Computed values

According to r2SCAN, tetragonal ZnSnPb2Te4 in P4/mmm (under 8 GPa pressure) has a calculated band gap of 0.00 eV. At the HSE06+D3 level, orthorhombic ScSCl in Pmmn shows a calculated band gap of 3.17 eV. According to r2SCAN, monoclinic CrCsSb2S7 in C2 (up-up-down magnetic order) has a calculated band gap of 1.57 eV. According to HSE06, cubic AlFe3 in Fm-3m (+1% biaxial strain parallel to (111)) has a calculated band gap of 0.00 eV. In experiments on unstrained AlFe3 (Fm-3m), the band gap is 0 eV (metallic, no gap). At the GW (G₀W₀@HSE06) level, monoclinic TlKO in C2/m shows a calculated band gap of 2.42 eV. According to rev-vdW-DF2, trigonal Sn2Hf2SSe7 in P3m1 has a calculated band gap of 0.43 eV. At the HSE06 level, tetragonal ZnRb2H4 in I4/mmm shows a calculated band gap of 2.55 eV. According to HSE06, tetragonal Bi2GaSr in P4/mmm has a calculated band gap of 0.00 eV. At the r2SCAN level, rhombohedral AlNiLa2O6 in R-3 (ferromagnetic (0001) planes stacked antiferromagnetically) shows a calculated band gap of 0.00 eV. At the HSE06 level, CdAlNO in Pmc21 (on the lattice of ZnAlNO) shows a calculated band gap of 2.54 eV. According to PBEsol, cubic perovskite MgCsF3 has a calculated band gap of 6.88 eV. At the DD-RSH-CAM level, S in C2/c (+4.5% shear strain between [010] and [001]) shows a calculated band gap of 3.35 eV. Experiment gives unstrained S (orthorhombic, Fddd) a band gap of 2.6 eV.